| formula | symmetry | method | result |
|---|---|---|---|
| Ti5Ru4Ir | No. 123 | DFT (r2SCAN) | Ti 3d contribution to N(EF) in states per eV per Ti atom 0.40; Ru 4d contribution to N(EF) in states per eV per Ru atom 0.13; Ir 5d contribution to N(EF) in states per eV per Ir atom 0.61 |
| TiNbPt2 | Cmmm | DFT (r2SCAN) | Ti 3d contribution to N(EF) in states per eV per Ti atom 0.67; Nb 4d contribution to N(EF) in states per eV per Nb atom 0.89; Pt 5d contribution to N(EF) in states per eV per Pt atom 0.25 |
| GaAlGe | No. 216 | DFT (r2SCAN) | Ga 4s contribution to N(EF) in states per eV per Ga atom 0.042; Ga 4p contribution to N(EF) in states per eV per Ga atom 0.20; Al 3p contribution to N(EF) in states per eV per Al atom 0.062; Ge 4s contribution to N(EF) in states per eV per Ge atom 0.040; Ge 4p contribution to N(EF) in states per eV per Ge atom 0.13 |
| MgNiRh4Ga2 | No. 123 | DFT (r2SCAN) | Ni 3d contribution to N(EF) in states per eV per Ni atom 0.54; Rh 4d contribution to N(EF) in states per eV per Rh atom 0.31; Ga 4s contribution to N(EF) in states per eV per Ga atom 0.028; Ga 4p contribution to N(EF) in states per eV per Ga atom 0.11 |
| Sc3Co2Cu | No. 123 | DFT (r2SCAN) | Sc 3d contribution to N(EF) in states per eV per Sc atom 0.54; Co 3d contribution to N(EF) in states per eV per Co atom 0.20; Cu 3d contribution to N(EF) in states per eV per Cu atom 0.14 |
| UAs | Pm-3m | DFT (r2SCAN) | U 6d contribution to N(EF) in states per eV per U atom 0.063; U 5f contribution to N(EF) in states per eV per U atom 0.35; As 4s contribution to N(EF) in states per eV per As atom 0.00; As 4p contribution to N(EF) in states per eV per As atom 0.019 |
| SrAg2GaSn | I4mm | DFT (r2SCAN) | Sr 4d contribution to N(EF) in states per eV per Sr atom 0.48; Ag 4d contribution to N(EF) in states per eV per Ag atom 0.072; Ga 4s contribution to N(EF) in states per eV per Ga atom 0.057; Ga 4p contribution to N(EF) in states per eV per Ga atom 0.56; Sn 5s contribution to N(EF) in states per eV per Sn atom 0.045; Sn 5p contribution to N(EF) in states per eV per Sn atom 0.58 |
| Pd3Pt6Ag | P-3m1 | DFT (r2SCAN) | Pd 4d contribution to N(EF) in states per eV per Pd atom 1.64; Pt 5d contribution to N(EF) in states per eV per Pt atom 1.48; Ag 4d contribution to N(EF) in states per eV per Ag atom 0.091 |